Task: estimate the DFT-r2SCAN result for Sr2EuRuO6 (space group P21/c) (at 600 K).
Answer: 50% thermal conductivity accumulation frequency at 100 nm grain size 63 1/cm and 90% thermal conductivity accumulation frequency at 100 nm grain size 178 1/cm

Q: What does HSE06 + SOC give for SnMgCa (space group Pnma)?
A: The undoped Seebeck coefficient α at room temperature (scattering rate ∝ DOS) is 51 μV/K, the undoped Seebeck coefficient α at 600 K (scattering rate ∝ DOS) is 40 μV/K and the undoped Seebeck coefficient α at 900 K (scattering rate ∝ DOS) is 32 μV/K.

Task: estimate the DFT-r2SCAN result for CuMg2As2O8 (space group P-1) (at 600 K).
Answer: 50% thermal conductivity accumulation frequency at 100 nm grain size 86 1/cm and 90% thermal conductivity accumulation frequency at 100 nm grain size 252 1/cm

Task: estimate the DFT-r2SCAN result for GdRe4Si2 (space group Pnnm).
Answer: mean onsite force constant of the gadolinium atoms 145 N/m, mean onsite force constant of the rhenium atoms 298 N/m and mean onsite force constant of the silicon atoms 233 N/m

Task: estimate the r²SCAN + SOC result for p-type carriers in DySe2 (space group P4/nmm) (remark: The undoped crystal's own electrons and holes change the coefficient by 10 μV/K or more up to 10²⁰ per cm³ at 300 K, up to 10²¹ at 600 K and up to 10²¹ at 900 K, and the second set's often at heavier doping and lower temperature too. Those values hang on the overlap, and on giving electrons and holes the same relaxation time. r2SCAN can close a real gap).
Answer: max. power factor/τ (T = 300 K) 0.10 ×10¹⁰ W/(m K² s), max. power factor/τ (T = 600 K) 0.043 ×10¹⁰ W/(m K² s) and max. power factor/τ (T = 900 K) 0.11 ×10¹⁰ W/(m K² s)

Q: What does r²SCAN + SOC give for holes in Y4N2Se2S (space group C2/m)?
A: The thermoelectric power at 900 K and a carrier density of 1e+18 cm⁻³ is 691 μV/K, the thermoelectric power at 900 K and a carrier density of 1e+19 cm⁻³ is 493 μV/K, the thermoelectric power at 900 K and a carrier density of 1e+20 cm⁻³ is 300 μV/K and the thermoelectric power at 900 K and a carrier density of 1e+21 cm⁻³ is 137 μV/K.

Q: What does DFT-r2SCAN give for Cu2S (space group P4_32_12)?
A: The 1D u_rms(Cu) at 0 K is 0.051 Å and the 1D u_rms(S) at 0 K is 0.051 Å.

Task: estimate the r²SCAN + SOC result for p-type carriers in MgNaAs (space group P4/nmm).
Answer: thermoelectric power at 600 K and a carrier density of 1e+18 cm⁻³ 686 μV/K, thermoelectric power at 600 K and a carrier density of 1e+19 cm⁻³ 488 μV/K, thermoelectric power at 600 K and a carrier density of 1e+20 cm⁻³ 296 μV/K and thermoelectric power at 600 K and a carrier density of 1e+21 cm⁻³ 125 μV/K